Computed values

## ZrSnS4 in Imma, neutral S-site vacancy (next to 1 Sn and 2 Zr), 24-atom cell
r2SCAN meta-GGA results
calculated occupied-unoccupied gap: 0.155 eV

## half-Heusler ZrCoBi, neutral antisite Zr on the Co sublattice, 24-atom cell
r2SCAN meta-GGA results
calculated occupied-unoccupied gap: 0.000 eV

## Si7Ge6Sn in Cm, P-for-Si substitution (site 6 of 7), 1 in 21
DFT (PBE) results
calculated occupied-unoccupied gap: 0.000 eV

## TiSnS2Se2 in P3m1, Ta-for-Ti substitution, 1 in 4
optB86b-vdW results
calculated occupied-unoccupied gap: 0.000 eV

## zinc tin diarsenide in P3m1
DFT (PBE) results
calculated occupied-unoccupied gap: 0.000 eV

## indium(III) arsenide in P3m1, Sn-for-In substitution, 1 in 18
r2SCAN+rVV10 results
calculated occupied-unoccupied gap: 0.000 eV

## CuAu-I ordered In0.5Ga0.5As, Zn-for-In substitution, 1 in 8
DFT (PBE) results
calculated occupied-unoccupied gap: 0.000 eV

## Ge2Si3 in C2/m, In substituting for Ge (next to 3 Ge and 1 Si), 1 in 12
rev-vdW-DF2 results
calculated occupied-unoccupied gap: 0.000 eV